Simulation summary

compound & symmetry & system & functional & volume [Å³/atom] \\
\hline
NbTi2SiGe5 & C2, #5 & pressure: 2 GPa & HSE03 & 15.3 \\
SnGe$_3$Se$_3$Te & #6 & -1.2% biaxial strain in the (001) plane & r2SCAN+rVV10 & 25.5 \\
MgCdSn$_4$O$_6$ & #6 & -2% biaxial strain in the (001) plane & MACE-MPA-0+D3(BJ) (machine-learned potential) & 17.3 \\
TaNb$_9$ & #123 & - & GFN1-xTB (tight binding) & 18.8 \\